crystal & case & functional & remark & result \\
\hline
AlN(10-10), with one F on each top Al and one H on each top N, after adsorbing 6.5 HF per nm² & removal of one surface atom as AlF3(g), 0.93 nm² cell & HSE06//r²SCAN+rVV10 & not checked against measurements; a rebuilt layer, which a real surface needn't reach; an upper bound & removal energy (at the easiest site found, with any ligands taken from the surface) 2.68 eV \\
SiMeCl3 adsorbed on Si0.5Ge0.5(100)-(2×1), with one H on each dimer atom & intact molecule, surface coverage 0.82 nm^-2 & r²SCAN+rVV10 & not checked against measurements; one random arrangement of the alloy & adsorption energy (negative if bound) -0.33 eV \\
Au single atom + V_Te(top) + V_Te(bottom), same column, in free-standing 1H-MoTe$_2$ monolayer & - & r²SCAN+rVV10 & this method missed its lab check & binding energy (at its deepest site, against the free atom, positive if bound) 3.28 eV; energy relative to the free atom (at the transition state for passing through) -2.60 eV; energy relative to bulk Au (at its deepest site) 0.54 eV; energy relative to bulk Au (at the transition state for passing through) 1.21 eV; energy relative to an adatom on the pristine sheet (at its deepest site) -1.89 eV; energy relative to an adatom on the pristine sheet (at the transition state for passing through) -1.21 eV \\
α-quartz SiO$_2$ & P$_\text{Si}$-V$_\text{O}$ associate, charge 0, spin 1/2, about C1 symmetry, nucleus: O with 2 Si at 1.61 to 1.64 Å, 1.64 Å from the atom with the most spin, the lower in isotropic coupling's size of 2 such & r²SCAN on HSE06 geometries & in a test radical the isotropic part was over 25% off the all-electron value & isotropic ¹⁷O hyperfine coupling a -37.5 MHz; axial ¹⁷O hyperfine coupling b (A∥ = a + 2b) -2.67 MHz \\